First-principles data

r²SCAN run on Ti-substituted Pca2₁ ZrO₂, 6.25% of cation sites, uniform cation-plane-crossing switching path through Pbcm (oxygen crosses), (001) film, ε_biax = -3%, one quasirandom Zr₃₀Ti₂O₆₄ cell (remark: not checked against measurements) finished: polarization switching barrier = 91.7 meV per formula unit, ΔE(reversed − initial), same dopant site occupancy = 0.1 meV per formula unit, P_s along c (ΔP/2) = 63.9 μC/cm²